{"compound": "Zn32S31", "space_group": "R3m", "system": "no spin", "method": "r2SCAN", "volumetric mass density [g/cm^3]": 4.16, "energy of cohesion [eV atom⁻¹]": 3.14}
{"compound": "Ni₃TeSe", "space_group": "#146", "method": "r2SCAN+rVV10", "volumetric mass density [g/cm^3]": 7.99, "E_compound − E_competing phases [meV/atom]": 3, "energy of cohesion [eV atom⁻¹]": 4.22, "DOS at the Fermi level [per eV per atom]": 0.40}
{"compound": "Hg₇Cd₂₄GeSe₃₂", "space_group": "#215", "system": "ISPIN = 1", "method": "r2SCAN+rVV10", "volumetric mass density [g/cm^3]": 6.07, "energy of cohesion [eV atom⁻¹]": 2.57}
{"compound": "Ag₈Hg₄NiGe₃O₁₆", "space_group": "#1", "method": "r2SCAN", "volumetric mass density [g/cm^3]": 7.94, "E_compound − E_competing phases [meV/atom]": 103, "energy of cohesion [eV atom⁻¹]": 3.38}
{"compound": "VRu15B24", "space_group": "P3m1", "method": "r2SCAN", "volumetric mass density [g/cm^3]": 8.13, "E_compound − E_competing phases [meV/atom]": 30, "energy of cohesion [eV atom⁻¹]": 6.55, "DOS at the Fermi level [per eV per atom]": 0.25}
{"compound": "La₂Pt₄B", "space_group": "#11", "system": "ISPIN = 1", "method": "r2SCAN", "volumetric mass density [g/cm^3]": 12.58, "energy of cohesion [eV atom⁻¹]": 6.31, "DOS at the Fermi level [per eV per atom]": 0.361}
{"compound": "Cd15ZnSe16", "space_group": "Im-3m", "method": "B3LYP", "volumetric mass density [g/cm^3]": 6.51, "E_compound − E_competing phases [meV/atom]": 254}
{"compound": "Hf₇Zr₈ReO₃₂", "space_group": "#121", "method": "r2SCAN", "volumetric mass density [g/cm^3]": 8.35, "E_compound − E_competing phases [meV/atom]": 80, "energy of cohesion [eV atom⁻¹]": 7.48}
{"compound": "ScCoGe", "space_group": "#189", "method": "r2SCAN", "volumetric mass density [g/cm^3]": 6.26, "E_compound − E_competing phases [meV/atom]": 19, "energy of cohesion [eV atom⁻¹]": 4.87, "DOS at the Fermi level [per eV per atom]": 0.26}
{"compound": "UPt", "space_group": "#63", "method": "r2SCAN", "volumetric mass density [g/cm^3]": 15.70, "E_compound − E_competing phases [meV/atom]": -78, "energy of cohesion [eV atom⁻¹]": 6.42, "DOS at the Fermi level [per eV per atom]": 1.18}
{"compound": "Bi₁₅Sc₁₆RhO₄₈", "space_group": "#146", "method": "r2SCAN", "volumetric mass density [g/cm^3]": 7.24, "energy of cohesion [eV atom⁻¹]": 5.52}
{"compound": "LiZr15N16", "space_group": "Im-3m", "system": "no spin", "method": "r2SCAN", "volumetric mass density [g/cm^3]": 6.95, "energy of cohesion [eV atom⁻¹]": 7.00, "DOS at the Fermi level [per eV per atom]": 0.325}
{"compound": "CeSiO", "space_group": "#166", "method": "r2SCAN", "volumetric mass density [g/cm^3]": 5.47, "E_compound − E_competing phases [meV/atom]": 25, "energy of cohesion [eV atom⁻¹]": 6.08, "DOS at the Fermi level [per eV per atom]": 0.41}
{"compound": "Mg10Zn3Ga3", "space_group": "P-62m", "method": "r2SCAN", "volumetric mass density [g/cm^3]": 3.44, "E_compound − E_competing phases [meV/atom]": 42, "energy of cohesion [eV atom⁻¹]": 1.97, "DOS at the Fermi level [per eV per atom]": 0.34}
{"compound": "BiMg₂O₄", "space_group": "#17", "method": "r2SCAN", "volumetric mass density [g/cm^3]": 6.00, "E_compound − E_competing phases [meV/atom]": 95, "energy of cohesion [eV atom⁻¹]": 4.52}
{"compound": "Re2Fe7", "space_group": "C2/m", "method": "r2SCAN", "volumetric mass density [g/cm^3]": 11.52, "energy of cohesion [eV atom⁻¹]": 5.23, "DOS at the Fermi level [per eV per atom]": 0.53}
{"compound": "SnGe2O6", "space_group": "C2/c", "method": "r2SCAN", "volumetric mass density [g/cm^3]": 4.99, "E_compound − E_competing phases [meV/atom]": 87, "energy of cohesion [eV atom⁻¹]": 4.83}
{"compound": "Y₅Ir₂Au", "space_group": "#140", "method": "r2SCAN", "volumetric mass density [g/cm^3]": 8.71, "E_compound − E_competing phases [meV/atom]": 2, "energy of cohesion [eV atom⁻¹]": 5.60, "DOS at the Fermi level [per eV per atom]": 0.61}
{"compound": "NaGeTaO₅", "space_group": "#15", "method": "r2SCAN", "volumetric mass density [g/cm^3]": 5.76, "E_compound − E_competing phases [meV/atom]": -4, "energy of cohesion [eV atom⁻¹]": 5.86}
{"compound": "ZnAl₂S₄ (zinc thioaluminate)", "space_group": "#82", "method": "r2SCAN+rVV10", "volumetric mass density [g/cm^3]": 2.86, "energy of cohesion [eV atom⁻¹]": 4.27, "measured": "ZnAl2S4 (wurtzite, P63mc): density = 2.727 g/cm³ (prepared at 1100 C, X-ray diffraction)"}
{"compound": "NdIr₂", "space_group": "#227", "method": "r2SCAN", "volumetric mass density [g/cm^3]": 15.70, "E_compound − E_competing phases [meV/atom]": -124, "DOS at the Fermi level [per eV per atom]": 0.40}
{"compound": "NaFePO₄ (sodium iron phosphate)", "space_group": "#62", "method": "r2SCAN+rVV10", "volumetric mass density [g/cm^3]": 3.79, "E_compound − E_competing phases [meV/atom]": 15, "energy of cohesion [eV atom⁻¹]": 5.21, "measured": "density = 3.66 g/cm³ (maricite)"}
{"compound": "Ta₂Mo₂O₁₁", "space_group": "#166", "method": "r2SCAN+D4", "volumetric mass density [g/cm^3]": 5.23, "E_compound − E_competing phases [meV/atom]": 1}
{"compound": "Sc₄ZnS₂", "space_group": "#63", "method": "r2SCAN", "volumetric mass density [g/cm^3]": 3.75, "E_compound − E_competing phases [meV/atom]": 9, "energy of cohesion [eV atom⁻¹]": 4.68, "DOS at the Fermi level [per eV per atom]": 0.73}